Simulation summary

We ran r2SCAN on Ho(CH$_3$ON)$_2$(HCO$_2$)$_3$ (space group C2) and found that its shear modulus is 16.2 GPa, its Young's modulus is 42.9 GPa, its Poisson ratio is 0.32, its density is 2.66 g/cm³, its hydrostatic bulk modulus is 38.3 GPa and its universal anisotropy index is 0.68.